Q: What does r2SCAN+rVV10 give for the band of the O-H stretch of weakly hydrogen-bonded OH bonded to Si (3 modes per cell) at the reacting site after the step O-SiMe3* + Al2Me6 → O-Al2Me5* + SiMe4 (earlier: SiMe3(NMe2) binds at O-H and loses NMe2 as HNMe2) on α-cristobalite SiO2(101) with 4.9 single silanols per nm² (1.6 nm² cell) (remark: the product may have lower forms)?
A: The mean bond length ⟨r⟩ of the stretching bonds is 0.966 Å, the Cartesian interatomic force constant along the bond is 47.7 eV/Å² and the hydrogen-bond H···acceptor distance (C or O acceptor) is 2.44 Å.

Task: estimate the rev-vdW-DF2 result for the band of the C-C stretch of CH3 bonded to C (mixed with the rock of CH3 bonded to C; the higher in wavenumber of 2 such; 3 modes per cell) at the reacting site after the step Si-H* + Hf(NEtMe)4 → Si-Hf(NEtMe)3* + HNEtMe on Si(111) with a full monolayer of H in on-top sites (in-plane cell area of 1.2 nm²) (remark: the product may have lower forms).
Answer: mean bond length ⟨r⟩ of the stretching bonds 1.532 Å